Computed values

Formula	Space group	System	Method	Result
La<sub>3</sub>Au<sub>3</sub>Bi<sub>4</sub>	I-43d, cubic	-	HSE06	net magnetization 0.00 Bohr magnetons per atom
Sr6Y2Al4O15	C2	-	r2SCAN, quasi-harmonic to first order	average linear CTE at 300 K (r2SCAN) 10.3 ppm/°C; mean linear CTE (300–1000 K, r2SCAN) 11.5 ppm/°C; average Grüneisen parameter at 300 K (r2SCAN) 1.38; (∂P/∂T)_V at 300 K (r2SCAN) 3.10 MPa/K
Y4Cu3Sb8	P-4m2	no spin	r2SCAN+rVV10	average volume per atom 23.6 A^3/atom
Hf2Si	I4/mcm	(312) surface	r2SCAN	WF 3.81 eV
Ba<sub>2</sub>Cu<sub>2</sub>ThSe<sub>5</sub>	C2/m, monoclinic	(10-1)-oriented surface	r2SCAN+rVV10	surface formation energy 0.47 J/m2
In<sub>7</sub>Pb<sub>2</sub>	P-31m, trigonal	-	r2SCAN	average volume per atom 27.5 A^3/atom
LuFe<sub>2</sub>Al<sub>10</sub>	Cmcm, orthorhombic	-	r2SCAN	net magnetization 0.00 Bohr magnetons per atom
Mg3CdO4	Pmn21	-	HSE06	net magnetization 0.00 Bohr magnetons per atom
MoGeSi	P4/nmm, tetragonal	-	r2SCAN	width of the photon-energy range with indefinite permittivity 0.00 eV; chroma in the L*a*b* color space 4; CIELAB L* 74.5; color coordinate a* 0.00; colour coordinate b* -4; smallest principal value of ħω_p 2.33 eV
Na<sub>3</sub>V<sub>4</sub>O<sub>12</sub>	P1, triclinic	-	r2SCAN	crystal density 3.23 g/cm3; energy relative to competing phases 99 meV per atom; cohesive energy E<sub>c</sub> 5.29 eV per atom; density of states at the Fermi energy 0.12 per eV per atom
Y<sub>2</sub>Ni<sub>2</sub>Ga	Immm, orthorhombic	-	anisotropic Eliashberg theory in r2SCAN	superconducting transition temperature from anisotropic Eliashberg theory in r2SCAN, including any correction for spin-orbit coupling 0.2 K
Ag<sub>3</sub>PS<sub>4</sub>	Pmn2<sub>1</sub>, orthorhombic	-	Boltzmann equation in r2SCAN	average relative linewidth ⟨Γ/ω⟩ at 300 K from the r2SCAN phonon Boltzmann equation 17.05 %